r²SCAN run on hexagonal Hf2N2Se [No. 194] finished: mass per unit volume = 10.32 g/cm^3, ⟨dNN⟩ = 2.283 Å, lattice constant a = 3.616 Å, c = 13.18 Å, ⟨d⟩ from the Se site to its 12 NNs = 3.047 Å
PBEsol run on Mo2Cu3Ni [P-6m2] finished: second-order elastic constant C33 = 338.9 GPa, second-order elastic constant C44 = 56.71 GPa, isotropic Poisson ratio (VRH) = 0.396, vL (polycrystal) = 5.289 km s⁻¹, speed of sound (shear waves, polycrystal) = 2.198 km s⁻¹, elastic Debye temperature θD = 316.8 K
PBEsol run on Mg3CdZn2S6 [P3m1] finished: V/N = 21.8 Å3/atom
HSE06 run on hexagonal Zr3C2As [No. 194] finished: formation energy = -1.13 eV atom⁻¹